Simulation summary

compound; symmetry; case; theory; remark; result
SrGaPO; P63mc; -; r2SCAN; -; "maximum Pockels coefficient r_max 2.12 pm/V; maximum electro-optic figure of merit n³r 21.1 pm/V; max. EO figure of merit n³r/εr (εr parallel to the field) 2.05 pm/V"
BaAgAuSiTe4; C2; -; r2SCAN+rVV10; -; "F_vib(50 K) 19 meV per atom; F_vib(100 K) 9 meV per atom; F_vib(200 K) -25 meV per atom; F_vib(298 K) -70 meV per atom; F_vib(600 K) -251 meV per atom; F_vib(1000 K) -552 meV per atom"
BaMn(SeO4)2; R-3; at 300 K; r2SCAN+U; -; "lattice heat conductivity 1.9 W/mK; phonon thermal conductivity of the isotopically pure crystal 1.9 W/mK; lattice thermal conductivity at a grain size of 100 nm 1.6 W/mK; lattice thermal diffusivity 0.85 mm²/s; constant-volume heat capacity 2.19 MJ/(m³ K); heat-capacity-weighted anharmonic linewidth-to-frequency ratio in percent 3.3"
C10H10LiNO3; C2; -; r2SCAN+rVV10 and r2SCAN; -; "maximum e33 over all directions 0.14 C/m2; magnitude of the hydrostatic piezoelectric coefficient dh 6.0 pC/N; maximum thickness-mode electromechanical coupling coefficient k_t² 2.1 %; largest effective transverse piezoelectric coefficient of a clamped film 0.14 C/m2; maximum energy harvesting figure of merit 0.54 GPa"
ordered SrTe0.8S0.2; I4/mmm; mobile electrons; HSE06 + spin-orbit coupling; -; "thermopower S with 1e+18 carriers/cm³ at 900 K -620 μV K⁻¹; thermopower S with 1e+19 carriers/cm³ at 900 K -422 μV K⁻¹; thermopower S with 1e+20 carriers/cm³ at 900 K -231 μV K⁻¹; thermopower S with 1e+21 carriers/cm³ at 900 K -76 μV K⁻¹"
BaAlF5; P212121; electrons; r2SCAN + spin-orbit coupling; -; "thermopower S with 1e+18 carriers/cm³ at 900 K -547 μV K⁻¹; thermopower S with 1e+19 carriers/cm³ at 900 K -350 μV K⁻¹; thermopower S with 1e+20 carriers/cm³ at 900 K -166 μV K⁻¹"
Sr3LaP3; P213; mobile electrons; r2SCAN + spin-orbit coupling; -; "thermopower S with 1e+18 carriers/cm³ at 900 K -757 μV K⁻¹; thermopower S with 1e+19 carriers/cm³ at 900 K -561 μV K⁻¹; thermopower S with 1e+20 carriers/cm³ at 900 K -364 μV K⁻¹; thermopower S with 1e+21 carriers/cm³ at 900 K -177 μV K⁻¹"
Tl3ZrSb3S8; R-3m; -; r2SCAN+rVV10; "has imaginary modes; without LO-TO splitting"; highest optical phonon frequency at Γ 294 1/cm
ordered Mg0.5Zn0.5S; Cm; -; r2SCAN; without LO-TO splitting; highest optical phonon frequency at Γ 360 1/cm
SrCaMgAs2; Cmc21; -; r2SCAN+rVV10; -; "phonon cutoff frequency 327 1/cm; maximum ωLO(Γ) 322 1/cm; average phonon wavenumber 162 1/cm; Debye temperature θD from the average phonon frequency 311 K; width of the widest forbidden frequency range between phonon bands 6 1/cm; zero-point energy 30.1 meV per atom"
Ba3SrMg2Te2O12; R3m; -; r2SCAN; signs depend on the cell's orientation; "SHG tensor component d33 -0.26 pm/V; SHG tensor component d22 0.17 pm/V; SHG tensor component d31 0.11 pm/V"
Y5ScN6; C2/m; -; r2SCAN; -; "mean force-constant self-term for Y 218 N/m; mean force-constant self-term for Sc 159 N/m; mean force-constant self-term for N 148 N/m"
BaMg2Ga2N4; Cm; -; r2SCAN; -; "frequency of the most intense Raman mode 210 1/cm; area percentage of the strongest Raman peak 9; Raman efficiency dS/dΩ of the most intense line 61 ×10⁻⁹ per cm per sr; total Raman scattering efficiency 660 ×10⁻⁹ per cm per sr; mean ε∞ 5.79"
Fr2S2; Immm; -; r2SCAN+rVV10; -; "Fr phonon band center 43 1/cm; S phonon band center 180 1/cm"
Cu2CdGeTe4; I-42m; -; r2SCAN+rVV10; -; "frequency-pressure slope of the highest phonon mode 5.9 cm-1/GPa; Grüneisen parameter of the highest-frequency mode 1.41; minimum phonon Gruneisen parameter with a low-frequency cutoff of 50 cm-1 -0.3; B 54 GPa"
3R-Lu2CCl2; -; -; r2SCAN+rVV10; -; constant-volume specific heat (Cv, 298 K) 0.256 J g⁻¹ K⁻¹
La2N2Te; C2/c; -; r2SCAN; -; total (electronic + ionic) dielectric constant 25.0
InSbO4; P21/c; electrons; r2SCAN + spin-orbit coupling; -; "thermopower S with 1e+18 carriers/cm³ at 600 K -400 μV K⁻¹; thermopower S with 1e+19 carriers/cm³ at 600 K -210 μV K⁻¹; thermopower S with 1e+20 carriers/cm³ at 600 K -69 μV K⁻¹"
ErPtSb; F-43m; at 600 K; r2SCAN; -; "phonon frequency below which 50% of the heat is carried 54 1/cm; phonon frequency below which 90% of the heat is carried 128 1/cm"
LiAuF6; R-3; -; r2SCAN; -; average volume per atom 12.1 Å^3/atom
K2O2; Cmce; electrons; r2SCAN + spin-orbit coupling; -; "thermopower S with 1e+18 carriers/cm³ at 900 K -716 μV K⁻¹; thermopower S with 1e+19 carriers/cm³ at 900 K -518 μV K⁻¹; thermopower S with 1e+20 carriers/cm³ at 900 K -322 μV K⁻¹; thermopower S with 1e+21 carriers/cm³ at 900 K -139 μV K⁻¹"
wurtzite AlAs; -; holes in the valence band; r2SCAN + spin-orbit coupling; -; "largest ratio of power factor to scattering time at 300 K with a thermopower of at least 100 μV/K in magnitude 5.3 ×10¹⁰ W/(m K² s); largest ratio of power factor to scattering time at 600 K with a thermopower of at least 100 μV/K in magnitude 18 ×10¹⁰ W/(m K² s)"
orthorhombic MoGe2; -; -; r2SCAN + spin-orbit coupling; The undoped crystal's own electrons and holes change the coefficient by 10 μV/K or more up to 10²¹ per cm³ at 300 K, up to 10²¹ at 600 K and up to 10²¹ at 900 K, and the second set's often at heavier doping and lower temperature too. Those values, of which some even have their sign reversed, hang on the overlap, and on giving electrons and holes the same relaxation time. HSE06 gives these bands no gap; "intrinsic a-axis conductivity normalised by the relaxation time τ at 300 K 29 ×10¹⁸ per Ω m s; intrinsic a-axis conductivity normalised by the relaxation time τ at 600 K 33 ×10¹⁸ per Ω m s; intrinsic a-axis conductivity normalised by the relaxation time τ at 900 K 38 ×10¹⁸ per Ω m s; intrinsic σ/τ along b at 300 K 32 ×10¹⁸ per Ω m s; intrinsic σ/τ along b at 600 K 35 ×10¹⁸ per Ω m s; intrinsic σ/τ along b at 900 K 39 ×10¹⁸ per Ω m s"
MnIn2TiO6; R3; -; r2SCAN+U; -; "root mean square atomic displacement (O, ∥ c, 298 K) 0.083 Å; √⟨u_⊥c²⟩ of O at 298 K 0.075 Å"